DFT results

When tetragonal MnCoPt₃Ni₃ (space group P4̄m2) is calculated with WC, the density of states within about 0.2 eV of the Fermi level is 1.069 states/eV per atom, the spin polarisation near the Fermi level is -55.24 % and the largest spin moment on one atom is 3.653 μB.